DFT results

When Ca4O4BrCl3 (space group Cm) is calculated with r2SCAN+D4 (remark: doubtful: it includes the strain energy of another functional's geometry), the formation energy is -2.44 eV/atom.
When CsTaN2 (space group No. 227) (on the lattice of CsVN2) is calculated with HSE06 hybrid DFT, the nearest-neighbor distance averaged over all atoms is 2.201 Å and the average Ta-site bond length (4 nearest neighbors) is 1.791 Å.